Calculated properties

We ran r2SCAN on HSE06 geometries on Al at the Ga position next to a vacancy on the Ga sublattice in InGaZnO4 (P2/m, #10) (Ga and Zn ordered in rows, charge -2, spin 1/2, about Cs symmetry, nucleus: Ga with 4 O at 1.80 to 1.94 Å, 4.09 Å from the atom with the most spin, mean of 2 alike) and found that its CQ(⁶⁹Ga) is -29.7 MHz and its local spin population from Voronoi analysis is 0.000 electrons.

We ran RPBE at r2SCAN's lattice on In on Si's site next to interstitial Si in diamond cubic Si (Fd-3m) (charge +1, C3v symmetry, atom: the defect's Si, with 1 In and 9 Si as neighbours) and found that its Einstein wavenumber ν̃_E in the stiffest direction with the remaining atoms held fixed (supercell of 64 sites, one k-point) is 299 cm⁻¹.

When the otherwise clean (10-10) surface of β-Si3N4 at an adsorbed HF coverage of 4.5 nm⁻² (1.32 nm² surface cell) is calculated with r2SCAN+rVV10 (remark: a rebuilt layer, which a real surface needn't reach), the mean QTAIM (Bader) atomic charge of added H bonded to 1 N is 0.40 e and the mean H-N bond length for added H bonded to 1 N is 1.010 Å.

When the removal of one surface atom as GeH(g) on initially bare Si0.5Ge0.5(100), with buckled dimers (p(2×2)), after adsorbing 0.8 HCl per nm² (1.23 nm² surface cell) is calculated with r2SCAN+rVV10 (remark: not checked against measurements; an upper bound; one random arrangement of the alloy), the ΔE_removal at the most favorable site found, with any ligands drawn from the surface is 5.84 eV.